Computed values

Compound & Space group & System & Theory & Remark & Result \\
\hline
VRh & Pm-3m & - & DFT (LDA) & doubtful: the cell is unstable against strain in DFT & second-order elastic constant C$_{11}$ 123.2 GPa; second-order elastic constant C$_{12}$ 307.2 GPa; second-order elastic constant C$_{44}$ 97.02 GPa \\
B2 TiCo & Pm-3m & +3% biaxial strain in the (110) plane & DFT-r2SCAN & - & softest optical mode frequency at q = 0 (negative if unstable) 213.9 cm-1 \\